DFT results

Compound, System, Functional, Remark, Result
"SiH3(NMe2) adsorbed on Ru(0001), with a quarter layer of O in hcp hollows (2×2)", "molecular adsorption, coverage 0.99 nm⁻²", r2SCAN+rVV10, "not checked against measurements; at best metastable, as a reacted form is lower in r2SCAN+rVV10", adsorption energy (negative if bound) -1.30 eV
TaCl₅/β-Si₃N₄(0001) with 6.0 F nm⁻² and 6.0 NH nm⁻², "molecular adsorption, coverage 0.67 nm⁻²", r2SCAN+rVV10, not checked against measurements, adsorption energy (negative if bound) -0.76 eV
EtOH adsorbed on amorphous SiO2 with 4.1 OH per nm², "molecular adsorption, coverage 0.69 nm⁻²", HSE06-D3//r2SCAN+rVV10, "the same calculation in r2SCAN+rVV10 missed its lab check; one small patch, and a learned potential made the glass; the surface is metastable, as it has a lower form", adsorption energy (negative if bound) -1.01 eV
"SiMeCl3 adsorbed on fluorinated α-Al2O3(0001), with 15.3 bridging F per nm²", "molecular adsorption, coverage 0.73 nm⁻²", HSE06-D3//r2SCAN+rVV10, not checked against measurements, adsorption energy (negative if bound) -0.45 eV
"MeNH2 adsorbed on fluorinated monoclinic HfO2(-111), with 18.3 F per nm²", "coverage 0.76 per nm², intact", RPA+rSE@PBEsol//r2SCAN+rVV10, "not checked against measurements; the surface is metastable, as it has a lower form; a bond of the surface opens", adsorption energy (negative if bound) -1.62 eV
"atomic S adsorbed on TiN(111), with a full layer of NH in the places of the next N", coverage of 1.08 nm⁻², vdW-DF2, not checked against measurements; an idealized termination; a bond of the surface opens, adsorption energy (negative if bound) -3.43 eV
H₂O adsorbed on Mo(110) already carrying 2.7 CH₂CHCH₂ adsorbates per square nanometre, slab area 1.12 × 10⁻¹⁴ cm² per cell, RPBE//rev-vdW-DF2, the same calculation in rev-vdW-DF2 missed its lab check on clean surfaces, adsorption energy (negative if bound) -0.08 eV; change in adsorption energy from the clean surface (positive if weaker) 0.21 eV
H₂O/Si(111)-(2×2) adatom/rest-atom reconstruction (bare), "molecular adsorption, coverage 0.65 nm⁻²", RPA@PBEsol//r2SCAN+rVV10, this method missed its lab check, adsorption energy (negative if bound) -0.20 eV
"EtI adsorbed on Si0.5Ge0.5(100)-(2×1), with one H on each dimer atom", "molecular adsorption, coverage 0.82 nm⁻²", HSE06-D3//r2SCAN+rVV10, not checked against measurements; one random arrangement of the alloy, adsorption energy (negative if bound) -0.47 eV
"SiHMe3 adsorbed on 4H-SiC(0001), with one H on each top Si atom", "molecular adsorption, coverage 1.02 nm⁻²", RPBE-D3//r2SCAN+rVV10, not checked against measurements, adsorption energy (negative if bound) -0.30 eV
"adsorbed NH₃ on a hydroxylated monoclinic ZrO₂(1̄11) slab with 2.3 terminal OH, 2.3 bridging OH and 2.3 H₂O per square nanometre", "molecular adsorption, coverage 0.75 nm⁻²", ωB97M-V//r2SCAN+rVV10, not checked against measurements, adsorption energy (negative if bound) -1.16 eV
acetone adsorbed on bare Rh(111), "molecular adsorption, coverage 1.01 nm⁻²", r2SCAN+rVV10, this method missed its lab check, adsorption energy (negative if bound) -1.19 eV